First-principles data

According to DFT (r2SCAN), hexagonal Ga$_2$MnHf$_6$ in #189 (remark: metallic, and in good metals electrons carry most of the heat) has a B/G of 1.90, a longitudinal acoustic velocity of 3.96 km/s, a shear-wave speed c$_s$ of 2.20 km/s, a Debye velocity of 2.45 km/s, a Debye characteristic temperature of 271 K and an amorphous limit of the lattice thermal conductivity of 0.64 W/m·K. According to DFT (r2SCAN), tetragonal In$_2$Cu$_2$PdNiTi$_2$ in #115 (remark: metallic, and in good metals electrons carry most of the heat) has a B/G of 3.29, a longitudinal acoustic velocity of 4.94 km/s, a shear-wave speed c$_s$ of 2.30 km/s, a Debye velocity of 2.59 km/s, a Debye characteristic temperature of 312 K and an amorphous limit of the lattice thermal conductivity of 0.87 W/m·K. At the DFT (r2SCAN) level, monoclinic BaCa(CO3)2 in P21/m, no. 11 shows a B/G of 2.13, a longitudinal acoustic velocity of 5.28 km/s, a shear-wave speed c$_s$ of 2.84 km/s, a Debye velocity of 3.17 km/s, a Debye characteristic temperature of 397 K and an amorphous limit of the lattice thermal conductivity of 1.1 W/m·K. According to r2SCAN+rVV10, tetragonal HfBaSeS$_2$ in #123 has a B/G of 1.75, a longitudinal acoustic velocity of 4.84 km/s, a shear-wave speed c$_s$ of 2.75 km/s, a Debye velocity of 3.06 km/s, a Debye characteristic temperature of 309 K and an amorphous limit of the lattice thermal conductivity of 0.66 W/m·K. At the DFT (r2SCAN) level, TiRuTe in F-43m shows a B/G of 2.67, a longitudinal acoustic velocity of 5.42 km/s, a shear-wave speed c$_s$ of 2.71 km/s, a Debye velocity of 3.04 km/s, a Debye characteristic temperature of 340 K and an amorphous limit of the lattice thermal conductivity of 0.85 W/m·K. According to DFT (r2SCAN), tetragonal Pd$_9$Sc$_2$Te in #123 (remark: metallic, and in good metals electrons carry most of the heat) has a B/G of 2.88, a longitudinal acoustic velocity of 4.71 km/s, a shear-wave speed c$_s$ of 2.29 km/s, a Debye velocity of 2.58 km/s, a Debye characteristic temperature of 304 K and an amorphous limit of the lattice thermal conductivity of 0.81 W/m·K. At the DFT (r2SCAN) level, tetragonal AlPt$_6$Nb in #123 (remark: metallic, and in good metals electrons carry most of the heat) shows a B/G of 2.53, a longitudinal acoustic velocity of 4.72 km/s, a shear-wave speed c$_s$ of 2.40 km/s, a Debye velocity of 2.69 km/s, a Debye characteristic temperature of 323 K and an amorphous limit of the lattice thermal conductivity of 0.86 W/m·K. At the DFT (r2SCAN) level, Sc4C2Sb in Cmcm (remark: metallic, and in good metals electrons carry most of the heat) shows a B/G of 1.61, a longitudinal acoustic velocity of 6.73 km/s, a shear-wave speed c$_s$ of 3.93 km/s, a Debye velocity of 4.36 km/s, a Debye characteristic temperature of 502 K and an amorphous limit of the lattice thermal conductivity of 1.2 W/m·K. According to DFT (r2SCAN), tetragonal Ir$_2$SrGeAs in #107 (remark: metallic, and in good metals electrons carry most of the heat) has a B/G of 1.91, a longitudinal acoustic velocity of 3.63 km/s, a shear-wave speed c$_s$ of 2.02 km/s, a Debye velocity of 2.25 km/s, a Debye characteristic temperature of 247 K and an amorphous limit of the lattice thermal conductivity of 0.58 W/m·K. At the DFT (r2SCAN) level, cubic InZrCo$_2$ in #225 (remark: metallic, and in good metals electrons carry most of the heat) shows a B/G of 1.55, a longitudinal acoustic velocity of 5.41 km/s, a shear-wave speed c$_s$ of 3.19 km/s, a Debye velocity of 3.53 km/s, a Debye characteristic temperature of 420 K and an amorphous limit of the lattice thermal conductivity of 1.0 W/m·K. According to DFT (r2SCAN), Hf6AuIn in Pm-3 (remark: metallic, and in good metals electrons carry most of the heat) has a B/G of 1.78, a longitudinal acoustic velocity of 3.92 km/s, a shear-wave speed c$_s$ of 2.23 km/s, a Debye velocity of 2.47 km/s, a Debye characteristic temperature of 268 K and an amorphous limit of the lattice thermal conductivity of 0.62 W/m·K. At the DFT (r2SCAN) level, La3Mg2Cu4 in C2/m (remark: metallic, and in good metals electrons carry most of the heat) shows a B/G of 3.20, a longitudinal acoustic velocity of 3.50 km/s, a shear-wave speed c$_s$ of 1.65 km/s, a Debye velocity of 1.85 km/s, a Debye characteristic temperature of 195 K and an amorphous limit of the lattice thermal conductivity of 0.47 W/m·K. At the DFT (r2SCAN) level, monoclinic SnBaO$_2$ in #14 shows a B/G of 2.06, a longitudinal acoustic velocity of 3.78 km/s, a shear-wave speed c$_s$ of 2.05 km/s, a Debye velocity of 2.29 km/s, a Debye characteristic temperature of 252 K and an amorphous limit of the lattice thermal conductivity of 0.60 W/m·K. According to DFT (r2SCAN), monoclinic SrAu$_2$S$_4$O$_{16}$ in #12 has a B/G of 1.35, a longitudinal acoustic velocity of 3.42 km/s, a shear-wave speed c$_s$ of 2.09 km/s, a Debye velocity of 2.30 km/s, a Debye characteristic temperature of 276 K and an amorphous limit of the lattice thermal conductivity of 0.69 W/m·K. At the r2SCAN+rVV10 level, monoclinic Cl6HoNa3 in P21/c shows a B/G of 2.08, a longitudinal acoustic velocity of 3.68 km/s, a shear-wave speed c$_s$ of 1.99 km/s, a Debye velocity of 2.22 km/s, a Debye characteristic temperature of 229 K and an amorphous limit of the lattice thermal conductivity of 0.51 W/m·K. According to DFT (r2SCAN), tetragonal SnPd$_{14}$Sb in #123 (remark: metallic, and in good metals electrons carry most of the heat) has a B/G of 3.94, a longitudinal acoustic velocity of 4.50 km/s, a shear-wave speed c$_s$ of 1.96 km/s, a Debye velocity of 2.21 km/s, a Debye characteristic temperature of 265 K and an amorphous limit of the lattice thermal conductivity of 0.75 W/m·K.